Task: estimate the RPBE//rev-vdW-DF2 result for the elementary step CH3CH(CH3)OH* → CH3CH(CH2)OH* + H* on the Ir(111) surface precovered by 2.5 Me-amd nm⁻² (1.61 nm² cell, Me-amd: N,N'-dimethylacetamidinate) (remark: it binds differently on the clean surface; the clean surface's cell may differ in width).
Answer: change in transition-state energy from the clean surface, with both energies relative to the gas 0.72 eV

Q: What does rev-vdW-DF2 give for the reaction SiH4* → SiH3* + H* on Si-terminated tetragonal WSi2(112) precovered with 18.5 W per nm² (1.24 nm² cell) (remark: this method missed its lab check on clean surfaces' barriers; the surface itself rearranges; the layer rearranges into a higher form than its reference, and a lower one may exist; the layer is metastable; only an estimate, as no saddle converged; it binds differently on the clean surface)?
A: The change in transition-state energy from the clean surface, with both energies relative to the gas is -2.58 eV.

Task: estimate the RPBE//rev-vdW-DF2 result for the reaction Rh(C2H4)2(acac)* → Rh(CH3C(O)CHC(CH2)O)(C2H4)2* + H* on Rh(111) precovered with 5.1 C2H5 per nm² (1.57 nm² cell, acac: acetylacetonate) (remark: the barrier may be too high, as the path starts above the reactants' lowest state; it binds differently on the clean surface).
Answer: change in transition-state energy from the clean surface, with both energies relative to the gas 1.81 eV

Q: What does optB88-vdW//rev-vdW-DF2 give for the reaction Ru(MeCp)2* → Ru(cyclo[C(CH2)CHCHCHCH])(MeCp)* + H* on Ru(0001) precovered with 7.5 NH per nm² (1.59 nm² cell) (remark: the same calculation in rev-vdW-DF2 missed its lab check on clean surfaces' barriers; the layer has a lower arrangement that the search missed; it binds differently on the clean surface)?
A: The change in transition-state energy from the clean surface, with both energies relative to the gas is 0.86 eV.

Q: What does rev-vdW-DF2 give for Al(CH3)3(ads) → Al(CH3)2(ads) + CH3(ads) on Al-covered Mo(321), initial Al coverage 5.4 atoms nm⁻² (in-plane cell area 1.11 nm²) (remark: this method missed its lab check on clean surfaces' barriers; the barrier may be too low, as DFT didn't follow the whole path; the clean surface's value is doubtful)?
A: The change in transition-state energy from the clean surface, with both energies relative to the gas is 0.86 eV.

Task: estimate the RPBE//rev-vdW-DF2 result for the reaction Cu(P(CH3)3)(acac)* → Cu(acac)* + P(CH3)3* on Al-terminated θ-CuAl2(001) precovered with 15.9 Al per nm² (1.83 nm² cell, acac: acetylacetonate) (remark: the clean surface was searched harder than the layer; it binds differently on the clean surface; the clean surface's value is doubtful; the top lies below the separated reactants or products).
Answer: change in transition-state energy from the clean surface, with both energies relative to the gas 0.16 eV

Task: estimate the optB88-vdW//rev-vdW-DF2 result for the reaction Si2H6* → SiH3SiH2* + H* on Si-terminated TaSi2(10-12) precovered with 11.8 Si per nm² (1.53 nm² cell) (remark: the same calculation in rev-vdW-DF2 missed its lab check on clean surfaces' barriers; it binds differently on the clean surface; the clean surface's value is doubtful).
Answer: change in transition-state energy from the clean surface, with both energies relative to the gas 1.19 eV

Task: estimate the RPBE//rev-vdW-DF2 result for SiH3Cl* ⟶ SiH2Cl* + H* on a 5.1 nm⁻² F-precovered, Si-terminated IrSi(011) surface (b < a < c) (in-plane cell area 1.57 nm²) (remark: the clean surface's value is doubtful).
Answer: change in transition-state energy from the clean surface, with both energies relative to the gas 0.05 eV

Q: What does RPBE//rev-vdW-DF2 give for the reaction Al(CH3CH(CH2)CH3)3* → Al(CH3CH(CH2)CH3)2* + CH3CH(CH2)CH3* on Al/Sc-terminated Al3Sc(111) precovered with 6.9 Br per nm² (2.03 nm² cell) (remark: it binds differently on the clean surface)?
A: The change in transition-state energy from the clean surface, with both energies relative to the gas is 1.62 eV.

Q: What does r²SCAN+rVV10//rev-vdW-DF2 give for the reaction Ti(N(CH3)2)2Cl2* → Ti(N(CH3)2)Cl2* + N(CH3)2* on Al-terminated γ-TiAl(110) precovered with 7.3 Cl per nm² (in-plane cell area 1.37 nm²) (remark: the same calculation in rev-vdW-DF2 missed its lab check on clean surfaces' barriers; the layer has a lower arrangement that the search missed; the surface itself rearranges; counts from the reactant's rearranged layer; the top may be too high, as its layer is in a higher form than the reactant's; the search may have missed a lower arrangement of the layer; may include a further rebuilding of the surface; the layer is metastable; the slab's lower magnetic state isn't used; it binds differently on the clean surface)?
A: The change in transition-state energy from the clean surface, with both energies relative to the gas is 1.67 eV.

Q: What does r²SCAN+rVV10//rev-vdW-DF2 give for SiH3CH3* → SiH2CH3* + H* on O-precovered, Si-terminated Mo3Si(110) (17.0 O/nm²) (in-plane cell area 1.35 nm²) (remark: the same calculation in rev-vdW-DF2 missed its lab check on clean surfaces' barriers; the layer has a lower arrangement that the search missed; the surface itself rearranges; counts from the reactant's rearranged layer; the top may be too high, as its layer is in a higher form than the reactant's; the search may have missed a lower arrangement of the layer; may include a further rebuilding of the surface; it binds differently on the clean surface)?
A: The change in transition-state energy from the clean surface, with both energies relative to the gas is 1.74 eV.

Q: What does RPBE//rev-vdW-DF2 give for the reaction Al(CH3)2Cl* → Al(CH3)Cl* + CH3* on Al-terminated RuAl(100) precovered with 2.5 acac per nm² (1.61 nm² cell, acac: acetylacetonate) (remark: the saddle has no imaginary mode on a rigid slab; it binds differently on the clean surface; the clean surface's cell may differ in width)?
A: The change in transition-state energy from the clean surface, with both energies relative to the gas is 1.13 eV.